At the one-shot HSE06 on r2SCAN+rVV10 orbitals and geometries level, a free-standing (101) film of 8 cation layers cut from tetragonal (P42/nmc) ZrO2 (indexed on a 3.6 × 3.6 × 5.2 Å cell, bare) (remark: not checked against measurements; the k-mesh can miss a band edge) shows a mean electron affinity χ of the two faces, referenced to the bulk conduction band minimum of 2.48 eV. According to one-shot HSE06 on r2SCAN+rVV10 orbitals and geometries, an M-phase (P21/c) HfO2 (111) film with 5 layers of metal ions and vacuum on both sides (4 O adsorbed as peroxide per 49 Å² cell on each surface) (remark: not checked against measurements; the k-mesh can miss a band edge) has a mean electron affinity χ of the two faces, referenced to the bulk conduction band minimum of 3.45 eV.